Simulation summary

Crystal	System	Functional	Remark	ν_anh (Morse estimate) [1/cm]
a-Si₃N₄ surface model with NH₂ and NH terminations (areal densities of 4.3 and 4.3 nm⁻², respectively)	band of the symmetric N-H stretch of hydrogen-bonded NH2 bonded to Si (mixed with the antisymmetric N-H stretch of weakly hydrogen-bonded NH2 bonded to Si; one mode per cell), computational cell 1.2 nm² in area	r2SCAN+rVV10	such values missed their lab check in r2SCAN+rVV10; one small patch, and a learned potential made the glass; rough for a hydrogen-bonded group	3359